First-principles data

Compound & Case & Theory & Remark & Result \\
\hline
cobalt on Ru sites in the RuAl(110) / Ti-terminated TiN(111) coincidence interface & lowest-energy site, one solute atom per 1.64 nm², 13:21 surface unit cell match, twist angle 11.3°, TiN strain 1.7% and -1.2% & r2SCAN meta-GGA & an idealized interface, with no sites tried inside the TiN & minimum Co-Al distance from the solute 2.40 Å; minimum Co-Ru distance from the solute 2.85 Å; Q$_{Bader}$(Co solute) -1.49 e; Hirshfeld-projected local moment on the Co impurity atom 0.21 Bohr magnetons; atomic volume of the Co solute (Voronoi) 12.5 Å3 \\
gas-phase abstraction by F from Al(CH$_3$CH(CH$_3$)O)(CH$_3$)$_2$, giving Al(CH$_3$C(CH$_3$)O)(CH$_3$)$_2$ + HF & - & PW6B95-D3(BJ)//ωB97X-D3(BJ) & the same calculation in ωB97M-V missed its lab check on activation energies; the saddle lies below the separated products & activation enthalpy ΔH‡ at 298 K for the doublet pathway from isolated reactants -251.7 kJ/mol \\
the reaction Si3H8* → SiH3SiH2* + SiH3* on Si-terminated TaSi2(10-12) precovered with 11.8 Si per nm² & 1.53 nm² cell & optB88-vdW//rev-vdW-DF2 & not checked against measurements & reaction energy with each species adsorbed separately -1.27 eV \\
O-covered Rh(111) at a coverage of 8.0 O atoms/nm², starting from the clean surface & reaction 1/2 O2(g) → O(surface), simulation cell with a 0.75 nm² cross-section parallel to the surface & rev-vdW-DF2//r2SCAN+rVV10 & r2SCAN+rVV10 missed its lab check; r2SCAN+rVV10's magnetism here may be an artefact & coverage-averaged reaction energy, 0 → this coverage -1.89 eV; ΔE$_r$ averaged over the coverage interval starting at 5.4 nm⁻² and ending at this coverage -1.53 eV \\
orthorhombic-phase (100) Hf$_{0.5}$Zr$_{0.5}$O$_2$ on top of a-Al$_2$O$_3$ & O atom (bonded to 1 O at 1.22 Å, 1 Hf at 2.44 Å and 1 Zr at 2.63 Å; bonded to the added O; 0.2 Å into the amorphous Al2O3 from the interface) at interstitial O (charge +2; spin moment 2 μB; 0.6 Å into the amorphous Al2O3 from the interface) in a stack & HSE06 hybrid DFT & one small model of the interface; the alloy is an ordered stand-in; a lower structure may be missing & ground-state IAO charge of O -0.06 e \\
reaction MoO2(acac)2* → MoO(acac)2* + O* on Mo(321) precovered with 1.2 acac per nm² & 1.67 nm² cell, acac: acetylacetonate & harmonic transition-state theory on RPBE//rev-vdW-DF2 & the saddle has no imaginary mode on a rigid slab; may be too fast, as any rise to the separated fragments isn't counted & log₁₀ of the forward rate constant k$_f$ (s⁻¹) at 200 °C 13.0; log₁₀ of the forward rate constant k$_f$ (s⁻¹) at 300 °C 13.1; log₁₀ of the forward rate constant k$_f$ (s⁻¹) at 400 °C 13.1; log10 γ (reaction probability per gas-phase collision with the surface, no blocking by the layer, 300 °C) 0.0 \\
a-InGaO (In:Ga = 1:5) & Ga atom (neighbours O at 1.81, 1.83, 1.83 and 1.88 Å; nearest metal Ga at 2.99 Å; 2.67 Å from the defect) at interstitial H (charge +1; as a hydroxyl; nearest metals Ga at 2.4 Å, Ga at 2.5 Å, Ga at 2.7 Å, Ga at 2.7 Å and In at 3.5 Å) & r2SCAN meta-GGA & such values missed their lab check; a learned potential made the glass; includes a lasting rearrangement of the glass & gallium-71 quadrupolar coupling C_Q 10.7 MHz; EFG asymmetry parameter η 0.86 \\
4H-SiC & ($\mathrm{Si_{C}}$–$\mathrm{B_{C}}$) defect complex, 4H polytype, charge 0, spin 1/2, on the quasi-cubic site of C and the quasi-cubic site of C, about C1 symmetry, nucleus: B with 4 Si at 1.92 to 1.98 Å, part of the defect and with the most spin & DD-PBE0 on HSE06 geometries & - & isotropic hyperfine parameter a for ¹¹B 19.0 MHz; axial part b of the boron-11 hyperfine tensor (where A∥ = a + 2b) 15.5 MHz; nuclear quadrupole coupling constant of ¹¹B 1.36 MHz; ∫(ρ↑ − ρ↓) dV over the atom's Voronoi cell 0.219 electrons \\
threefold-coordinated N with a dangling bond (bonded to two Si and one Al) near Si$_3$N$_4$/Al$_{0.25}$Ga$_{0.75}$N interfaces on polar Al$_{0.25}$Ga$_{0.75}$N faces & 1.2 Å into the amorphous Si3N4 from interface 1, the metal face, (0001), of Al0.25Ga0.75N against Si3N4, total charge 0, reaction: N-H → bare N + H on a nearby anion & HSE06 + transition-state theory with a kT/h prefactor & one path at one site in one model; not checked against measurements & lg(k$_f$/s⁻¹), ZPE-corrected, at 125 °C 4.9; lg(k$_f$/s⁻¹), ZPE-corrected, at 400 °C 8.4; log10 k_−1 (k_−1 in s⁻¹, reverse step, ZPE-corrected) at 125 °C 4.4; log10 k_−1 (k_−1 in s⁻¹, reverse step, ZPE-corrected) at 400 °C 8.1 \\
non-crystalline In–Ga–Zn oxide with [In]:[Ga]:[Zn] = 1:4:1 & Ga atom (bonded to 4 O; to 5 O without the defect; 2.97 Å from the defect) at interstitial H (charge +1; as a hydroxyl; nearest metals Ga at 2.4 Å, In at 2.8 Å, Ga at 2.8 Å, Ga at 3.0 Å and In at 3.1 Å) & HSE06 on r2SCAN geometries & such values missed their lab check; a learned potential made the glass; the sign means little, as η is near 1 & gallium-71 quadrupolar coupling C_Q 15.6 MHz \\
Ge(100)-(2×1):H with one H per dimer atom & etch step (*Ge)2(*GeH)GeCl + HCl(g) → (*Ge)2GeCl2 + *GeH2 (HCl breaking the Ge-Ge dimer bond), computational cell spanning 1.28 nm² in the surface plane & rev-vdW-DF2//r2SCAN+rVV10 & not checked against measurements & adsorption energy of the pre-reaction complex (negative if exothermic) -0.28 eV; E(product) − E(separated reactants) -0.08 eV; net energy change from non-interacting reactants to product at the preferred site among those tested -0.42 eV \\
non-crystalline In–Ga–Zn oxide with [In]:[Ga]:[Zn] = 3:2:1 & O atom (neighbours Ga at 1.84 Å (which has 4 O), Zn at 1.96 Å (4 O), In at 2.04 Å (4 O); 2.72 Å from the defect) at an O vacancy (charge +2; the missing O was bonded to 2 In and 1 Zn; nearest metals In at 2.3 Å, In at 2.6 Å, Zn at 2.8 Å, Ga at 2.9 Å and Ga at 3.4 Å), broadened by 1 eV, energy scale aligned to the experimental peak of ZnO & LAK with a full core hole on r2SCAN geometries & such values missed their lab check; a learned potential made the glass & oxygen K-edge photoabsorption onset (defined by σ reaching 0.25 Mb) 531.50 eV; intensity-weighted mean energy of the O K-edge absorption (528–548 eV) 538.64 eV; 1st peak energy in O K-XANES (of 3 peaks) 535.0 eV; E$_{peak}$ (O K-edge XAS, 2nd of 3 peaks) 537.8 eV; O K-edge XANES peak position (peak 3 of 3) 546.8 eV \\